{"compound": "CdZnSSe", "space_group": "P3m1", "method": "MACE-MPA-0 (machine-learned potential)", "lowest Γ-point phonon frequency excluding acoustic modes (imaginary reported as negative) [cm^-1]": 44.76}
{"compound": "sulfur", "space_group": "P3221", "method": "PBE", "lowest Γ-point phonon frequency excluding acoustic modes (imaginary reported as negative) [cm^-1]": 47.95}
{"compound": "MoSi2-type Pd2Hf", "system": "ε_biax = +2.4% in the (001) plane", "method": "PBE", "lowest Γ-point phonon frequency excluding acoustic modes (imaginary reported as negative) [cm^-1]": 117.8}
{"compound": "Li6O2ClBr", "space_group": "P4/mmm", "system": "+3.6% uniaxial strain along [001], other dimensions held", "method": "MACE-MPA-0 (machine-learned potential)", "lowest Γ-point phonon frequency excluding acoustic modes (imaginary reported as negative) [cm^-1]": 90.74}
{"compound": "GaIn2Sb3", "space_group": "Imm2", "method": "PET-OMat-S (machine-learned potential)", "lowest Γ-point phonon frequency excluding acoustic modes (imaginary reported as negative) [cm^-1]": 35.81}
{"compound": "Nb3Hf2N5", "space_group": "P-6m2", "method": "PET-OMat-S (machine-learned potential)", "lowest Γ-point phonon frequency excluding acoustic modes (imaginary reported as negative) [cm^-1]": 79.84}
{"compound": "GaInO3 II", "system": "at 3 GPa", "method": "PET-OMAD-S+D3(BJ) (machine-learned potential)", "lowest Γ-point phonon frequency excluding acoustic modes (imaginary reported as negative) [cm^-1]": 84.08}
{"compound": "MoCsH3", "space_group": "Pm-3m", "method": "PBEsol", "lowest Γ-point phonon frequency excluding acoustic modes (imaginary reported as negative) [cm^-1]": 123.8}
{"compound": "Ru2GeSi", "space_group": "Pmn21", "method": "PET-OMat-S (machine-learned potential)", "lowest Γ-point phonon frequency excluding acoustic modes (imaginary reported as negative) [cm^-1]": 110.8}
{"compound": "titanium aluminide", "space_group": "P-6m2", "system": "ε_biax = -0.8% in the (11-20) plane", "method": "EAM (force field)", "lowest Γ-point phonon frequency excluding acoustic modes (imaginary reported as negative) [cm^-1]": 94.25}
{"compound": "LaLi3PSb", "space_group": "P3m1", "system": "in the unit cell of Li3LaPAs", "method": "SevenNet-0 (machine-learned potential)", "lowest Γ-point phonon frequency excluding acoustic modes (imaginary reported as negative) [cm^-1]": 97.48}
{"compound": "Ga2InScO6", "space_group": "P-3m1", "method": "SevenNet-0 (machine-learned potential)", "lowest Γ-point phonon frequency excluding acoustic modes (imaginary reported as negative) [cm^-1]": 91.15}
{"compound": "Al2GaInO6", "space_group": "Cm", "method": "MACE-MPA-0 (machine-learned potential)", "lowest Γ-point phonon frequency excluding acoustic modes (imaginary reported as negative) [cm^-1]": 109.5}
{"compound": "Al2GaB2As5", "space_group": "Imm2", "system": "uniaxial ε_[100] = -3%, ε_⊥ = 0", "method": "MACE-MPA-0+D3(BJ) (machine-learned potential)", "lowest Γ-point phonon frequency excluding acoustic modes (imaginary reported as negative) [cm^-1]": 60.93}
{"compound": "L10 FeNi", "space_group": "P4/mmm", "system": "under uniaxial strain of +2% in the [001] direction", "method": "EAM (force field)", "lowest Γ-point phonon frequency excluding acoustic modes (imaginary reported as negative) [cm^-1]": 189.9}
{"compound": "NbSe2Br2", "space_group": "C2/m", "system": "ε_biax = +3.6% in the (001) plane, all other strains zero", "method": "PBE+D3(BJ)", "lowest Γ-point phonon frequency excluding acoustic modes (imaginary reported as negative) [cm^-1]": 48.97}
{"compound": "GaScZnC2", "space_group": "P-4m2", "method": "SevenNet-0 (machine-learned potential)", "lowest Γ-point phonon frequency excluding acoustic modes (imaginary reported as negative) [cm^-1]": 122.4}
{"compound": "YTaO4", "space_group": "P-4m2", "method": "MACE-MPA-0 (machine-learned potential)", "lowest Γ-point phonon frequency excluding acoustic modes (imaginary reported as negative) [cm^-1]": -146.8}
{"compound": "α-calcium fluoride", "system": "under uniaxial strain of -0.75% in the [110] direction", "method": "PET-OMAD-S (machine-learned potential)", "lowest Γ-point phonon frequency excluding acoustic modes (imaginary reported as negative) [cm^-1]": 246.6}
{"compound": "SnSi4C5", "space_group": "P3m1", "system": "+3% uniaxial strain along [11-20]", "method": "PBEsol", "lowest Γ-point phonon frequency excluding acoustic modes (imaginary reported as negative) [cm^-1]": 98.24, "average ε_∞": 7.750, "n_avg (long-wavelength limit, mean over directions)": 2.784}
{"compound": "Al3ScO6", "space_group": "R3", "method": "MACE-MPA-0 (machine-learned potential)", "lowest Γ-point phonon frequency excluding acoustic modes (imaginary reported as negative) [cm^-1]": 225.5}
{"compound": "tetragonal barium titanate", "system": "ε_biax = +2% in the (001) plane, all other strains zero", "method": "PET-OMat-S (machine-learned potential)", "lowest Γ-point phonon frequency excluding acoustic modes (imaginary reported as negative) [cm^-1]": -238.0}
{"compound": "CuAl", "space_group": "P-6m2", "system": "uniaxial ε_[1-100] = +2%, ε_⊥ = 0", "method": "PBEsol", "lowest Γ-point phonon frequency excluding acoustic modes (imaginary reported as negative) [cm^-1]": 180.3}
{"compound": "cubic barium stannate", "method": "PBEsol", "lowest Γ-point phonon frequency excluding acoustic modes (imaginary reported as negative) [cm^-1]": 126.5}